Simulation summary

| compound | symmetry | case | method | surface energy per unit area [J/m2] |
|---|---|---|---|---|
| Ta3Mo5 | I4/mmm, no. 139 | (100)-oriented surface, t_film = 9.0 Å | DFT-PBEsol | 3.0 |
| PtAs | P6_3/mmc, no. 194 | (10-10)-oriented surface, t_film = 13.4 Å | PET-MAD-S 1.6 (machine-learned potential) | 0.7 |